Calculations on Sb substituting for Te (next to 3 W) in WMoTe4 [P-6m2] (1 in 16) with rVV10 yield an a of 3.611 Å, a c of 14.00 Å, an average bond length at the dopant site (3 nearest neighbors) of 2.779 Å and a relative change in mean atomic volume of -1.015 %.

Calculations on the Fe-Ni compound FeNi₆ [C2/m] with PBEsol yield a total magnetic moment per atom of 0.93 μB/atom.